## rhombohedral Ga2Zn2Mg2Ca in #166
DFT-r2SCAN results
magnitude of the Mg quadrupole coupling constant: 0.382 MHz
highest nuclear quadrupole resonance frequency of magnesium: 0.115 MHz
principal component of the electric field gradient at the zinc site: 8.05 ×10²¹ V/m²
asymmetry parameter of the electric field gradient at Zn: 0.00
magnitude of the Zn quadrupole coupling constant: 23.7 MHz
highest nuclear quadrupole resonance frequency of zinc: 7.12 MHz

## Ca2Pd4GaGe3 in P-4m2
DFT-r2SCAN results
magnitude of the Ga quadrupole coupling constant: 17.8 MHz
highest nuclear quadrupole resonance frequency of gallium: 8.88 MHz

## orthorhombic TiMgCs2Te4 in #70
r²SCAN+rVV10 results
magnitude of the Mg quadrupole coupling constant: 4.35 MHz
highest nuclear quadrupole resonance frequency of magnesium: 1.29 MHz
principal component of the electric field gradient at the titanium site: 0.21 ×10²¹ V/m²
asymmetry parameter of the electric field gradient at Ti: 0.43
magnitude of the Ti quadrupole coupling constant: 1.24 MHz
highest nuclear quadrupole resonance frequency of titanium: 0.261 MHz

## Cs2Li2UTe4 in C2/m
r²SCAN+rVV10 results
magnitude of the Li quadrupole coupling constant: 0.034 MHz
highest nuclear quadrupole resonance frequency of lithium: 0.018 MHz

## monoclinic MoCr3La2Sr2O12 in #12
r²SCAN+U results
magnitude of the La quadrupole coupling constant: 38.2 MHz
highest nuclear quadrupole resonance frequency of lanthanum: 8.13 MHz
principal component of the electric field gradient at the molybdenum site: 5.17 ×10²¹ V/m²
asymmetry parameter of the electric field gradient at Mo: 0.55
magnitude of the Mo quadrupole coupling constant: 2.75 MHz
highest nuclear quadrupole resonance frequency of molybdenum: 0.784 MHz

## monoclinic CoFe3V in #11
DFT-r2SCAN results
magnitude of the Co quadrupole coupling constant: 13.1 MHz
highest nuclear quadrupole resonance frequency of cobalt: 2.76 MHz

## monoclinic BeAgTlF4 in #11
DFT-r2SCAN results
magnitude of the Be quadrupole coupling constant: 0.043 MHz
highest nuclear quadrupole resonance frequency of beryllium: 0.022 MHz

## tetragonal FeNbTa in #107
DFT-r2SCAN results
magnitude of the Nb quadrupole coupling constant: 6.13 MHz
highest nuclear quadrupole resonance frequency of niobium: 1.02 MHz
principal component of the electric field gradient at the iron site: -3.49 ×10²¹ V/m²
asymmetry parameter of the electric field gradient at Fe: 0.00

## cubic PtPdV6 in #200
DFT-r2SCAN results
magnitude of the Pd quadrupole coupling constant: 3.76 MHz
highest nuclear quadrupole resonance frequency of palladium: 1.12 MHz

## monoclinic CdSrCsBr5 in #15
r²SCAN+rVV10 results
magnitude of the Sr quadrupole coupling constant: 43.9 MHz
highest nuclear quadrupole resonance frequency of strontium: 7.29 MHz
principal component of the electric field gradient at the cadmium site: -3.99 ×10²¹ V/m²
asymmetry parameter of the electric field gradient at Cd: 0.51

## trigonal Mn2CaK3Cl9 in #164
r²SCAN+U+rVV10 results
magnitude of the Mn quadrupole coupling constant: 1.01 MHz
highest nuclear quadrupole resonance frequency of manganese: 0.303 MHz

## Ta5Ga3B in P63/mcm
DFT-r2SCAN results
magnitude of the B quadrupole coupling constant: 0.574 MHz
highest nuclear quadrupole resonance frequency of boron: 0.287 MHz

## Mn3AsO8 in P63mc
r²SCAN+U results
magnitude of the As quadrupole coupling constant: 9.83 MHz
highest nuclear quadrupole resonance frequency of arsenic: 4.91 MHz

## rhombohedral Al6Au12Sr in #166
DFT-r2SCAN results
magnitude of the Al quadrupole coupling constant: 3.69 MHz
highest nuclear quadrupole resonance frequency of aluminum: 1.03 MHz

## BaLaPt in P-3m1
r²SCAN+rVV10 results
magnitude of the La quadrupole coupling constant: 18.6 MHz
highest nuclear quadrupole resonance frequency of lanthanum: 3.99 MHz

## CuCoCl3 in C2/m
r²SCAN+U+rVV10 results
magnitude of the Co quadrupole coupling constant: 4.22 MHz
highest nuclear quadrupole resonance frequency of cobalt: 0.904 MHz